* calcium technetium oxide (CaTcO3) (Pnma), bands: r2scan, kelvin: 1100: r²SCAN+DMFT on the frontier bands at 1100 K instantaneous m_loc along one axis (DMFT, frontier bands) 2.91 Bohr magnetons
* pyrochlore V2Lu2O7, bands: r2scan, kelvin: 600: r²SCAN+DMFT on the frontier bands at 600 K instantaneous m_loc along one axis (DMFT, frontier bands) 1 Bohr magnetons